Computed values

compound & symmetry & case & functional & remark & theoretical band gap [eV] & experiment \\
\hline
V$_{2}$Pd$_{5}$Pt & I4/mmm & - & PBEsol+DMFT & not the ground state & 0.00 & - \\
MnZn3Te4 & P-42m & +1.6% biaxial strain in the (110) plane, other dimensions held & HSE06 & - & 2.06 & - \\
Fe3Ge & Pm-3m & +1.6% biaxial strain in the (001) plane & BLYP & - & 0.00 & - \\
CsK$_{2}$P & Fm-3m & - & LDA & - & 1.26 & - \\
MgCdZn$_{2}$Te$_{2}$S$_{2}$ & Cm & - & HSE06 & - & 2.11 & - \\
ordered Cs$_{1.5}$Rb$_{0.5}$S & P-4m2 & under 0.5 GPa & LDA & - & 1.85 & - \\
CdZn$_{8}$ & I4/mmm & - & r2SCAN & - & 0.00 & - \\
SrPbTeO$_{6}$ & P312 & - & r2SCAN0 & - & 4.39 & - \\
Ga4AlP4Sb & Imm2 & - & r2SCAN & - & 1.00 & - \\
LiLuC2O6 & R-3 & +2.4% uniaxial strain along [0001], other dimensions held & HSE06 & - & 6.59 & - \\
ZrAuAl & F-43m & ε$_{biax}$ = -1% in the (001) plane & HSE12 & - & 0.92 & - \\
InAlPAs & R3m & - & DSH & - & 2.12 & - \\
YSbO$_{4}$ & P2$_{1}$/c & - & r2SCAN & - & 3.01 & - \\
Zr5Co & P4/mmm & +1.5% shear strain between [100] and [001] & WC & - & 0.00 & - \\
Mg$_{2}$ZrTiO$_{6}$ & C2/m & - & HSE06 & - & 3.83 & - \\
Cu$_{2}$HgTiSSe$_{3}$ & Cm & - & HISS+SOC & - & 1.40 & - \\
Si3Ge2Sn & I-4m2 & at 2 GPa & HSE12s & - & 0.64 & - \\
Ba3SeTe2 & P-3m1 & - & HSE06 & - & 2.40 & - \\
orthorhombic BaSi$_{2}$ & Pnma & ε$_{biax}$ = +1.6% in the (010) plane & SG4 & - & 0.66 & unstrained BaSi2 (orthorhombic BaSi2 type, Pnma): band gap = 1.3 eV (300 K, indirect) \\
HfVS$_{2}$Te$_{2}$ & P-3m1 & - & optB88-vdW & - & 0.00 & - \\
Ba$_{4}$AsI$_{5}$ & C2/m & using the Pb$_{4}$AsI$_{5}$ cell parameters & DSH & - & 2.45 & - \\
RuAuF6 & R-3 & - & WC & not the ground state & 0.23 & - \\
LaMg & Imma & - & LAK & - & 0.00 & LaMg (Pm-3m): band gap = 0 eV (a metal, no gap) \\
Li3Sb & Fm-3m & - & RS-DDH & - & 1.23 & band gap = 1.25 eV (β) \\